* hydroxylated (-111) surface of monoclinic HfO$_{2}$ (2.3 terminal OH/nm², 2.3 bridging OH/nm², 2.3 H$_{2}$O/nm²), C atom (bonded to O and 2 C; one of 2 alike) of intact adsorbed acetylacetone (enol), adsorbate coverage of 0.76 per nm²: HSE06 ΔSCF on r2SCAN+rVV10 geometries (remark: its lab check passed, but had no case like this; at best metastable, as a reacted form is lower; less sure, as electrons probably drifted into a level that the hole pulls down) core-level C 1s binding energy (from the vacuum level of the adsorbate-free surface, calibrated to one measured line) 293.17 eV
* wurtzite GaN in P63mc, Ca on Ga's site next to P on N's site, net spin 0 μB at charge +1 and 1 μB at charge 0, in a metastable form at charge +1: HSE06 + one-dimensional multiphonon theory (remark: it has rearranged away from the named sites; the carrier changes its orbital on the way; one vibration describes it poorly; from an extrapolated curve; other routes probably dominate; such values missed their lab check badly, and real capture can be far faster) direct multiphonon capture cross-section at 300 K (electron capture at charge +1) 2e-15 cm², direct multiphonon capture cross-section at 150 K (electron capture at charge +1) 1.2e-15 cm², direct multiphonon capture cross-section at 450 K (electron capture at charge +1) 2.4e-15 cm², direct multiphonon capture coefficient at 300 K (electron capture at charge +1) 5.3e-08 cm³/s, activation energy of the capture cross-section near 300 K (electron capture at charge +1) 0.02 eV, direct multiphonon capture cross-section at 300 K (hole capture at charge 0) 3.9e-21 cm²
* amorphous InGaZnO4, O atom (bonded to 2 In, 1 Ga and 1 Zn; 2.80 Å from the defect) at an O vacancy holding one H (charge -1; as H on metal; the missing O was bonded to 3 In; nearest metals In at 1.7 Å, In at 1.8 Å, In at 2.2 Å, Zn at 3.1 Å and In at 3.2 Å): r2SCAN meta-GGA (remark: such values missed their lab check; a learned potential made the glass; it may ionize in a larger cell; metals trap two of the electrons, and in HSE06 such forms are almost never as stable as charge +1) quadrupole coupling C_Q of ¹⁷O -1.96 MHz, field-gradient asymmetry η 0.63
* NiSi in Pnma, No. 62, I trapped at a vacancy of Ni, 5 Ni and 4 Si around I, with one Si hop giving V_Si + Si_Ni: r2SCAN meta-GGA vibrational energy ħω of I in the fixed host (lowest of three modes) 19 meV, vibrational energy ħω of I in the fixed host (middle of three modes) 21 meV, vibrational energy ħω of I in the fixed host (highest of three modes) 22 meV
* unmodified rhenium (0001), ordered monolayer of the amine C4H11N (R-NH2 → RNH2*, R = butyl), grafting density 5.08 molecules/nm², 1 per simulation cell: optB88-vdW on rev-vdW-DF2 geometries (remark: not checked against measurements) reaction energy per molecule (from the uncoated surface and the gas, negative if favourable) -1.30 eV
* antipolar orthorhombic (Pbca) ZrO2 with N on 3.12% of the anion sites and compensating vacancies on 1.56% of the O sites, clamped to the polar phase's (001) plane at 0% biaxial strain, in its own lowest orientation, Zr32O61N2 cell: r2SCAN+rVV10 (remark: not checked against measurements) shortest edge of the pseudocubic cell 5.064 Å, middle edge of the pseudocubic cell 5.093 Å, longest edge of the pseudocubic cell 5.266 Å
* amorphous In-Ga-Zn-O (In:Ga:Zn = 10:1:1), In atom (neighbours O at 2.05, 2.13, 2.15, 2.28 and 2.29 Å; H at 1.92 Å; nearest metal In at 3.19 Å; 1.92 Å from the defect) at interstitial H (charge -1; as H on metal; nearest metals In at 1.9 Å, In at 2.1 Å, Ga at 2.3 Å, Ga at 2.6 Å and In at 2.8 Å): LAK on r2SCAN geometries (remark: such values missed their lab check, which had only other elements; a learned potential made the glass; usually not the lowest form at this charge) quadrupole coupling C_Q of ¹¹⁵In -146 MHz, field-gradient asymmetry η 0.69
* amorphous In-Ga-Zn oxide (In:Ga:Zn = 1:1:2), O atom (bonded to 1 In and 3 Zn; 3.35 Å from the defect) at an O vacancy with one H 2.4 Å away (charge -1; as H on metal; the missing O was bonded to 1 In, 1 Ga and 2 Zn; the metals nearest to the vacant site are Zn at 1.5 Å, Zn at 1.6 Å, In at 2.0 Å, Ga at 3.0 Å and Ga at 3.6 Å): r2SCAN meta-GGA (remark: such values missed their lab check; a learned potential made the glass; it may ionize in a larger cell; metals trap two of the electrons, and in HSE06 such forms are almost never as stable as charge +1; includes a lasting rearrangement of the glass) quadrupole coupling C_Q of ¹⁷O 1.74 MHz, field-gradient asymmetry η 0.78
* the reaction CH3F* → CH3* + F* on Co/Si-terminated CoSi2(110): harmonic transition-state theory on rev-vdW-DF2 (remark: this method missed its lab check on barriers) log10 of the forward rate constant in s⁻¹ (200 °C) 4.3, log10 of the forward rate constant in s⁻¹ (300 °C) 5.8, log10 of the forward rate constant in s⁻¹ (400 °C) 6.8, log10 of the backward rate constant in s⁻¹ (300 °C, per site at unit coverages) -9.5, log10 of the reaction probability per collision from the gas (300 °C) -6.6
* aqueous [Fe(C2H4NO2)(OH)(H2O)3], octahedral, quintet, ligand bound by 1 amine N and 1 carboxyl O; ligand, in any protonation state: glycinate: ωB97M-V/SMD//B3LYP-D4 with no outer waters HOMO energy -7.973 eV, LUMO energy (may be a diffuse state) 0.627 eV, continuum solvation energy -213.2 kJ/mol, dipole moment 7.57 D
* Sc on S's site in free-standing monolayer 2H-WS2: r2SCAN+rVV10 most stable charge with Fermi level in mid gap 0.00 e
* amorphous In-Zn oxide (In:Zn = 1:2), O atom (neighbours Zn at 1.97 Å (which has 4 O), Zn at 1.98 Å (4 O), Zn at 2.00 Å (4 O), Zn at 2.02 Å (4 O)), defect-free, quenched sample 1, 1 eV broadening, energy scale calibrated to ZnO's measured peak: LAK with a full core hole on r2SCAN geometries (remark: such values missed their lab check; a learned potential made the glass) onset of the O K-edge absorption (where the cross-section reaches 0.25 Mb) 532.21 eV, centroid of the O K-edge absorption (over 528 to 548 eV) 538.19 eV, peak energy of the O K-edge absorption (1st of 2 peaks) 534.2 eV, peak energy of the O K-edge absorption (2nd of 2 peaks) 536.8 eV
* SiF$_{3}$-Si(SiH$_{3}$)$_{2}$GeH$_{3}$ as a SiGe cluster model, Si-Si bond oxidized by CH3CO3H(aq), 3 more waters included explicitly, 1 mol dm⁻³ etchant, oxidation proceeds stepwise: ωB97M-V/SMD//B3LYP-D4 (remark: this method missed its lab check) Gibbs energy of the reactant complex relative to the separated reactants (25 °C) 24.3 kJ/mol, Gibbs energy of the first transition state relative to the separated reactants (Si-O forms and H transfer, 25 °C) 31.7 kJ/mol, Gibbs energy of the intermediate relative to the separated reactants (adduct, 25 °C) 22.2 kJ/mol, Gibbs energy of the second transition state relative to the separated reactants (Si-O forms, Si-Si breaks, O-O breaks and H transfer, 25 °C) 42.8 kJ/mol, Gibbs energy of the product complex relative to the separated reactants (25 °C) -488.8 kJ/mol
* Si–N scission by 2 HF(aq) in the Si(CH$_{3}$)$_{3}$-NHSiH$_{3}$ cluster representing SiCN, 3 additional explicit water molecules, 1 M preassociated etchant, associative pathway: PBE0-D3(BJ)/SMD//B3LYP-D4 (remark: this method missed its lab check) Gibbs energy of the reactant complex relative to the separated reactants (25 °C) 11.9 kJ/mol, Gibbs energy of the first transition state relative to the separated reactants (Si-F forms and H transfer, 25 °C) 40.3 kJ/mol, Gibbs energy of the intermediate relative to the separated reactants (adduct, 25 °C) 24.3 kJ/mol, Gibbs energy of the product complex relative to the separated reactants (25 °C) -30.2 kJ/mol
* reaction MoCp(CO)2(NO)* → Mo(cyclo[CCHCHCHCH])(CO)2(NO)* + H* on Mo(321) precovered with 10.8 H per nm², slab cell with a surface area of 1.67 nm²: harmonic transition-state theory on RPBE//rev-vdW-DF2 (remark: may be too fast, as any rise to the separated fragments isn't counted) log10 of the reaction probability per collision from the gas (300 °C, if the layer doesn't block it) -10.5
* sinoite (Si$_{2}$N$_{2}$O), point defect F$_{\mathrm{O}}$, net spin moment: 0 μB for charge +1, 1 μB for charge 0: r2SCAN meta-GGA (remark: one charge is never the lowest (negative U)) mass-weighted displacement ΔQ between the charge states (+1/0) 5.49 amu^½ Å, largest displacement of an atom between the charge states (+1/0) 0.96 Å
* α-Al$_{2}$O$_{3}$, (H$_{\mathrm{i}}$ + Si$_{\mathrm{Al}}$) complex, μ$_{tot}$(q = -1) = 1 μB, μ$_{tot}$(q = -2) = 0 μB, q = -1 in a metastable atomic configuration: r2SCAN meta-GGA (remark: it has rearranged away from the named sites; from an extrapolated curve; such barriers missed their lab check, and real ones can be far lower) classical capture barrier from the configuration-coordinate curves (hole capture at charge -2) 2.39 eV
* Ti2N in P42/mnm, dissolved Pd, rich limits set by the pure elements or spontaneous vacancies, ignoring other compounds: r2SCAN meta-GGA (remark: this method missed its lab check) equilibrium activation energy of diffusion by Ti vacancies, from its most stable site (Ti-rich) 5.62 eV, equilibrium activation energy of diffusion by Ti vacancies, from its most stable site (N-rich) 3.41 eV
* o-ZrO$_{2}$ (Pca2₁, polar) with 1.56% of O sites vacant and uncompensated, (111) film at +2% biaxial strain, Zr32O63 cell, lowest unconstrained path found for polarization reversal in 32 formula units: HSE06 on r2SCAN+rVV10 geometries (remark: the saddle is unconfirmed) calculated band gap (at the transition state) 2.35 eV
* Ni$_{2}$Si in Pnma, No. 62, point defect Y$_{\mathrm{Si}}$, chemical-potential range limited by precipitation of the pure elements or by vacancies forming spontaneously, without other compounds as competing phases: PBEsol on r2SCAN geometries (remark: not checked against measurements) solution energy (Ni-rich, Y from bulk Y) 0.35 eV, solution energy (Si-rich, Y from bulk Y) 2.23 eV
* atomic F on the N-terminated ε-TaN(10-11) surface, 1.2 F atoms per nm², energetically preferred site: rev-vdW-DF2 height of F above the clean surface's top atoms 1.31 Å, distance from F to the nearest Ta 1.91 Å, Bader charge of F -0.67 e
* gaseous GeH2(NH2)2, name: diaminogermane: binary-encounter-Bethe (BEB) theory on G0W0 levels//ωB97X-D3(BJ) (remark: not checked against measurements) total electron-impact ionization cross section at 70 eV 9.91 Å², total electron-impact ionization cross section at 100 eV 9.54 Å², total electron-impact ionization cross section at 200 eV 7.46 Å², total electron-impact ionization cross section at 500 eV 4.32 Å², total electron-impact ionization cross section at 1000 eV 2.60 Å²
* Cl_i point defect near the interface of a-HfO$_{2}$ on a-InGaZn$_{4}$O$_{7}$, 3.2 Å into the amorphous InGaZn4O7 from interface 2, bonded to 3 Hf + 1 In + 1 Zn at charge +3, bonded to 2 Zn at charge -1: HSE06 hybrid DFT (remark: one site in one model; its depth differs with its charge; this method missed its lab check) isotropic O-17 hyperfine coupling of the atom with the most spin (charge state +2) -47.2 MHz
* AlN(10-10) with every surface Al capped by one NH$_{2}$ and every surface N by one H, reaction N-H* + AlH3(NEtMe2) → N-AlH2(NEtMe2)* + H2 (first ligand exchange), A$_{cell}$ = 0.93 nm²: RPBE//r2SCAN+rVV10 (remark: not checked against measurements) adsorption energy before reaction (negative if bound) 0.00 eV, reaction energy (from the separated reactants to the separated products) -0.10 eV, reaction energy (from the separated reactants to the adsorbed products, before desorption) 0.12 eV, desorption energy of the gaseous product -0.22 eV
* gaseous SiF(OMe)2, name: fluorodimethoxosilicon: binary-encounter-Bethe (BEB) theory on G0W0 levels//ωB97X-D3(BJ) (remark: not checked against measurements) electron energy at the peak of the ionization cross section 86 eV
* near-interface indium vacancy in the Al$_{2}$O$_{3}$/As-terminated In$_{0.5}$Ga$_{0.5}$As(001) stack, d = 5.4 Å from interface 2 into In$_{0.5}$Ga$_{0.5}$As, bottom As-terminated (001) face of In$_{0.5}$Ga$_{0.5}$As facing Al$_{2}$O$_{3}$, 4-fold As coordination: HISS (remark: one site in one model; the same calculation in HSE06 missed its lab check) effective correlation energy U (charge -1) 1.03 eV, effective correlation energy U (charge -2) -0.29 eV
* amorphous In-Ga-Zn-O (In:Ga:Zn = 1:2:1), O atom (bonded to 1 In, 2 Ga and 1 Zn; 2.96 Å from the defect) at an O vacancy with one H 3.3 Å away (charge -1; as H on metal; the missing O was bonded to 2 Ga and 1 Zn; the metals nearest to the vacant site are In at 1.5 Å, Ga at 1.8 Å, Zn at 2.1 Å, In at 3.2 Å and Ga at 3.3 Å): HSE06 on r2SCAN geometries (remark: such values missed their lab check; a learned potential made the glass; metals trap two of the electrons, and in HSE06 such forms are almost never as stable as charge +1) quadrupole coupling C_Q of ¹⁷O 1.62 MHz
* clean rutile TiO$_{2}$(110), ordered monolayer of the phosphonic acid C11H25O3P (R-PO(OH)2 → RPO3H* + H*, R = undecyl, H* on a surface anion), grafting density 3.49 molecules/nm², 2 per simulation cell: rev-vdW-DF2 (remark: this kind of calculation missed its lab check; sensitive to the slab's thickness; such tilts were far too large; protons moved, so the layer isn't quite the equation's product) mean tilt of the tails from the surface normal 52 degrees
* CH$_{3}$OH* dissociation into CH$_{3}$* and OH* on Ir(111) with 3.9 preadsorbed CO per nm², slab cell with a surface area of 1.03 nm²: harmonic transition-state theory on rev-vdW-DF2 (remark: this method missed its lab check on clean surfaces' barriers) log10 of the forward rate constant in s⁻¹ (200 °C) -6.8, log10 of the forward rate constant in s⁻¹ (300 °C) -3.3, log10 of the forward rate constant in s⁻¹ (400 °C) -0.8, log10 of the backward rate constant in s⁻¹ (300 °C, per site at unit coverages) -2.8, log10 of the reaction probability per collision from the gas (300 °C, if the layer doesn't block it) -15.2
* CH$_{3}$CH$_{2}$OH* on C$_{2}$H$_{5}$-precovered Ru(0001), 4.9 C$_{2}$H$_{5}$ nm⁻², slab cell with a surface area of 1.02 nm²: rev-vdW-DF2 (remark: the layer has a lower arrangement that the search missed; the search may have missed a lower arrangement of the layer) net Bader charge on the adsorbate -0.01 e, work function change on adsorption -0.31 eV, highest harmonic wavenumber of the adsorbate 3314 cm-1
* amorphous In-Ga-Zn oxide (In:Ga:Zn = 2:1:1), O atom (neighbours In at 2.01 Å (which has 5 O), In at 2.12 Å (4 O), In at 2.15 Å (6 O); 3.02 Å from the defect) at an O vacancy (charge 0; the missing O was bonded to 3 In and 1 Ga; nearest metals In at 1.8 Å, Ga at 1.9 Å, In at 2.6 Å, In at 3.4 Å and In at 3.6 Å), 1 eV broadening, energy scale calibrated to ZnO's measured peak: LAK with a full core hole on r2SCAN geometries (remark: such values missed their lab check; a learned potential made the glass) onset of the O K-edge absorption (where the cross-section reaches 0.25 Mb) 530.99 eV, centroid of the O K-edge absorption (over 528 to 548 eV) 537.93 eV, peak energy of the O K-edge absorption (1st of 2 peaks) 532.8 eV, peak energy of the O K-edge absorption (2nd of 2 peaks) 538.5 eV
* zinc-blende GaP in F-43m, No. 216, point defect Ga$_{\mathrm{i}}$, net spin moment: 0 μB for charge +1, 1 μB for charge 0: HISS (remark: one charge is never the lowest (negative U); other motions may carry the capture; one vibration describes it poorly; from an extrapolated curve; such barriers missed their lab check, and real ones can be far lower) Marcus capture barrier (hole capture at charge 0) 0.54 eV